Computed values

## trigonal tungsten chromium nitride (W₇CrN₈) (P3m1)
PBE results
remark: doubtful: it includes the strain energy of another functional's geometry
formation enthalpy: -0.22 eV per atom

## orthorhombic BaZnOS (Cmcm)
r2SCAN results
formation enthalpy: -2.06 eV per atom

## tetragonal sodium copper mercury telluride (NaCuHgTe₂) (P4̄m2)
PBEsol results
formation enthalpy: -0.16 eV per atom

## orthorhombic GaAlNP (Pmm2)
PBE results
formation enthalpy: -0.46 eV per atom

## Cu2FeGeSe4 (I-42m)
SevenNet-l3i5 (machine-learned potential) results
formation enthalpy: -0.24 eV per atom

## InGaAs2 (Pmc21)
PBE results
formation enthalpy: -0.27 eV per atom

## tetragonal indium gallium aluminum phosphide (In₂Ga₂Al₃P₇) (I4̄m2)
PET-OMAD-S (machine-learned potential) results
formation enthalpy: -0.40 eV per atom

## PbSe (Cmcm)
LDA results
remark: doubtful: it includes the strain energy of another functional's geometry
formation enthalpy: -0.46 eV per atom
experimental value: PbSe (clausthalite, Fm-3m): formation enthalpy = -24.6 kcal/mol

## B2 CoAl (Pm-3m)
rev-vdW-DF2 results
formation enthalpy: -0.63 eV per atom
experimental value: formation enthalpy = -26.4 kcal/mol, or -0.572 eV/atom (298 K)

## orthorhombic HfGeO₄ (Pmmn)
PBE results
formation enthalpy: -2.29 eV per atom

## rocksalt VH (Fm3̄m)
PBEsol results
formation enthalpy: -0.26 eV per atom

## trigonal hafnium tin vanadium telluride (HfSnVTe₆) (P3m1)
PBE+D3(BJ) results
formation enthalpy: -0.37 eV per atom

## tetragonal hafnium zirconium titanium oxide (HfZrTi₂O₈) (I4̄m2)
SevenNet-l3i5 (machine-learned potential) results
formation enthalpy: -3.16 eV per atom

## trigonal gold gallium sulfide (AuGaS₂) (P3m1)
PBE+D3(BJ) results
formation enthalpy: -0.27 eV per atom

## tetragonal Ag₄Cl₃Br (P4/mmm)
PBEsol results
formation enthalpy: -0.27 eV per atom

## trigonal intermetallic K₅Ag₃ (P3m1)
PBE results
formation enthalpy: 0.09 eV per atom

## orthorhombic intermetallic IrNiCuAl₃ (Cmcm)
PBEsol results
formation enthalpy: -0.44 eV per atom

## trigonal MgAl₂SiO₆ (P3̄m1)
PBE+D3(BJ) results
formation enthalpy: -2.72 eV per atom

## trigonal Ge₇C (P3m1)
LDA results
formation enthalpy: 0.36 eV per atom

## zincblende AlN
revPBE+D3(BJ) results
remark: doubtful: it includes the strain energy of another functional's geometry
formation enthalpy: -1.49 eV per atom
experimental value: AlN (P63mc): formation enthalpy = -318 kJ/mol (298.15 K)

## rhombohedral InSbSeTe₂ (R3m)
LDA results
formation enthalpy: -0.25 eV per atom

## rhombohedral iron aluminum boride (FeAl₂B₆) (R3̄m)
LDA results
remark: doubtful: it includes the strain energy of another functional's geometry
formation enthalpy: -0.09 eV per atom

## 2H-SnS₂
PBE+D3 results
formation enthalpy: -0.50 eV per atom
experimental value: formation enthalpy = -40 kcal/mol (298 K)

## trigonal Sn₃SSeTe (P3m1)
PET-OMat-S (machine-learned potential) results
formation enthalpy: -0.37 eV per atom

## Pb2SSe (C2/m)
LDA results
remark: doubtful: it includes the strain energy of another functional's geometry
formation enthalpy: -0.54 eV per atom

## CsLiNb2O6 (R3m)
MACE-MPA-0 (machine-learned potential) results
formation enthalpy: -2.45 eV per atom

## rhombohedral LaAl₂BO₆ (R32)
PBEsol results
formation enthalpy: -2.66 eV per atom

## monoclinic InB₇N₈ (Cm)
WC results
remark: doubtful: it includes the strain energy of another functional's geometry
formation enthalpy: -1.07 eV per atom

## cubic GeZrO₃ (Pm3̄m)
r2SCAN results
formation enthalpy: -2.19 eV per atom

## rhombohedral Ag₂MgC₂O₆ (R3̄)
MACE-MPA-0 (machine-learned potential) results
formation enthalpy: -1.46 eV per atom

## rhombohedral CdZnSeTe (R3m)
PBE results
formation enthalpy: -0.49 eV per atom

## trigonal hafnium titanium carbide (Hf₂TiC₃) (P3̄m1)
PET-OMAD-S (machine-learned potential) results
formation enthalpy: -0.95 eV per atom